bare Pt(111) surface, ordered monolayer of the amine C10H6F17N (R-NH2 → RNH2*, R = 1H,1H,2H,2H-perfluorodecyl), packing density 3.75 molecules/nm², 1 per supercell | optB88-vdW on rev-vdW-DF2 geometries (remark: this kind of calculation missed its lab check; such changes were mostly too negative; noisy by about 0.05 eV) | work function shift ΔΦ on coating -2.07 eV
Si dangling bond (backed by two O and one Si) with added S near the interface of SiO2 on Si0.75Ge0.25(110) strained to Si, in the amorphous SiO2, 1.4 Å away from interface 1 | r²SCAN (remark: one site in one model; the site was built around H, so may be tight; a lower structure may be missing; the passivant also bonds to other atoms; not checked against measurements) | passivation reaction energy (negative if exothermic) exchanging atoms with orthorhombic S8 (Fermi level at mid-gap of Si0.75Ge0.25) -1.32 eV | passivation reaction energy (negative if exothermic) from H2S, releasing H2 (Fermi level at mid-gap of Si0.75Ge0.25) -1.04 eV
AlSb, point defect Pd_i | r2SCAN+rVV10 | palladium Bader net charge at a total defect charge of 0 -0.89 e
untwisted (0°) bilayer MgBr2 in the AbC BcA registry, registry given bottom first, anions in caps | optB86b-vdW (remark: not checked against measurements) | interlayer shear phonon frequency with the layers treated as rigid 14.2 cm⁻¹ | interlayer breathing frequency ω_LB in the rigid-layer model 31.8 cm⁻¹
single silver adatom on tantalum (110) subjected to 1.5% in-plane biaxial compression | RPBE (remark: the same calculation in r2SCAN+rVV10 missed its lab check on metal adatoms) | E_b of the adatom relative to the free atom (negative = bound) -2.613 eV
Ni3Si (Pm-3m), point defect Sc_Ni, rich limits from the elemental reference phases or the onset of spontaneous vacancy formation, neglecting secondary compound phases | optB86b-vdW on r2SCAN geometries (remark: not checked against measurements) | heat of solution of bulk scandium at the Ni-rich limit 0.24 eV | heat of solution of bulk scandium at the Si-rich limit -0.36 eV
the reaction SiCl4* → SiCl3* + Cl* on Si-terminated IrSi(011) (axes b < a < c) precovered with 7.6 Cl per nm², 1.57 nm² cell | rev-vdW-DF2 (remark: the barrier may be too high, as the path starts above the reactants' lowest state; the layer rearranges into a higher form than its reference, and a lower one may exist) | Si–Cl distance in the transition state, breaking bond 2.37 angstrom | imaginary frequency of the transition state (magnitude, rigid slab) 98 cm⁻¹ | Q_ads^TS (Bader, net) -0.22 e | ZPE correction to E_a,fwd -0.03 eV
a-SiO2 (4.1 OH/nm²), band of the O-H stretch of hydrogen-bonded OH bonded to Si (the highest in wavenumber of 3 such; one mode per cell) at the reacting site before the step O-H* + (O)2Hf(NEtMe)2* → (O)3Hf(NEtMe)* + HNEtMe (earlier: Hf(NEtMe)4 binds at O-H and loses NEtMe as HNEtMe, then the grafted group loses NEtMe as HNEtMe to another O-H), simulation cell of 1.5 nm² | GGA-PBEsol (remark: one small patch, and a learned potential made the glass) | average length of the bonds undergoing the stretching vibration 0.986 angstrom
monoclinic HfO2 (P21/c), La_Hf–Sc_Hf center, charge -1, spin 1/2, about C1 symmetry, nucleus: Hf with 7 O at 2.02 to 2.30 Å, 3.82 Å from the atom with the most spin | DD-PBE0 on HSE06 geometries (remark: this charge is never the stable one) | local spin population from Voronoi analysis 0.003 electrons
amorphous In-Ga-Zn oxide (In:Ga:Zn = 4:1:1), O atom (bonded to 2 In and 1 Ga; 2.68 Å from the defect) at interstitial H (charge -1; as H on metal; nearest metals Ga at 1.6 Å, Zn at 1.8 Å, In at 2.5 Å, Zn at 2.7 Å and Ga at 3.1 Å) | HSE06 on r2SCAN geometries (remark: such values missed their lab check; a learned potential made the glass; usually not the lowest form at this charge; includes a lasting rearrangement of the glass) | ¹⁷O quadrupole coupling C_Q (eQV_zz/h) 5.98 MHz
bare wurtzite ZnO(10-10), S atom (in C2H5S; bonded to C, and to Zn of the surface; accepting an H bond from O) of reacted EtSH (split into C2H5S (on Zn) and H (on O)), coverage 0.75 per nm² | r2SCAN ΔSCF on r2SCAN+rVV10 geometries (remark: not checked against measurements; other products may be lower) | S 2p3/2 binding energy shift vs. S bound to H and C in gaseous EtSH -2.52 eV | initial-state part of the S 2p3/2 shift (relative to S bonded to H and C in gaseous EtSH) -0.41 eV | final-state (screening) part of the S 2p3/2 shift (relative to S bonded to H and C in gaseous EtSH) -2.11 eV
bare amorphous InGaZnO4, N atom (bonded to 2 C and Hf, and to Ga of the surface) of intact adsorbed HfCp(NMe2)3, coverage 0.86 per nm² | r2SCAN ΔSCF on r2SCAN+rVV10 geometries (remark: not checked against measurements; one small patch, and a learned potential made the glass) | N 1s core-level shift (CLS) vs. N bonded to 2 C and Hf in gas-phase CpHf(NMe2)3, averaged over 3 such atoms 1.25 eV | initial-state contribution to the N 1s core-level binding-energy shift relative to N bonded to 2 C and Hf in gaseous HfCp(NMe2)3, averaged over 3 such atoms 2.36 eV | screening contribution to the N 1s binding-energy shift relative to N bonded to 2 C and Hf in cyclopentadienyltris(dimethylamido)hafnium vapour, averaged over 3 such atoms -1.11 eV
GaAs, point defect Ga_As, N↑ − N↓ equivalent to 3 μB at q = +1 and 2 μB at q = 0 | r²SCAN (remark: the spin is unsure; one charge would lose its carrier to a band; such barriers missed their lab check, and real ones can be far lower) | classical hole capture barrier at charge 0 from the configuration coordinate diagram 0.10 eV
Hf(0001)/w-Al0.75Y0.25N(0001)/Hf(0001) junction in short circuit, film 8 cation planes thick, ordered alloy, zigzag chains of the rarer cation, hcp Hf coherently strained to the film, one domain, plane 1 next to the interface the polarization points away from | r2SCAN+rVV10 (remark: not checked against measurements; the electrode is strained by up to 5.0%; an interface reacted) | mean Bader charge per cation in cation plane 1 1.13 e | mean Bader charge per cation in cation plane 2 2.26 e | mean Bader charge per cation in cation plane 3 2.28 e | mean Bader charge per cation in cation plane 4 2.28 e | mean Bader charge per cation in cation plane 5 2.28 e | mean Bader charge per cation in cation plane 6 2.28 e
SiCl3 adsorbed on Si-terminated NbSi2(10-12) precovered with 3.9 Si per nm², 1.53 nm² cell | r2SCAN+rVV10//rev-vdW-DF2 (remark: the same calculation in rev-vdW-DF2 missed its lab check on clean surfaces; the surface itself rearranges; the search may have missed a lower arrangement of the layer) | ΔE_form with HCl, SiH4 and H2 gases as the energy reference -3.59 eV | shift in adsorption energy vs. the clean surface (positive if weaker) -0.29 eV
the reaction Al(N(CH3)2)2(EtCp)* → Al(N(CH3)2)2* + (EtCp)* on Al/Ru-terminated RuAl(110) | RPBE//rev-vdW-DF2 (remark: an adsorbate's ring lies on the surface, and has nearly left its metal) | activation energy (E_a) relative to the adsorbed reactant state 0.71 eV